DFT results

KPu2Br5 in Immm, #71
functional: r²SCAN+rVV10
volume per atom: 30.2 Å3/atom

Ta4Pt5Ge5 in I-4, #82
functional: r²SCAN shifted to the HSE06 gap
calculated absorption threshold measured from the band-gap energy: 0.44 eV
optical absorption edge at 10 μm⁻¹ (direct transitions only): 2.29 eV
direct absorption coefficient at 589 nm: 0.76 per μm
theoretical maximum power conversion efficiency of a 0.5 μm thick solar cell from direct absorption: 15.6 %